DFT results

Q: What does DD-PBE0 on HSE06 geometries give for a Na substitutional on Hf (Na_{Hf}) in monoclinic HfO2 (P21/c) (charge -2, spin 1/2, about C1 symmetry, nucleus: Hf with 7 O at 2.03 to 2.31 Å, 2.04 Å from the atom with the most spin) (remark: this charge is never the stable one; the isotropic part lacks core polarization)?
A: The isotropic ¹⁷⁷Hf hyperfine coupling a is -24.1 MHz and the axial ¹⁷⁷Hf hyperfine coupling b (A∥ = a + 2b) is 1.05 MHz.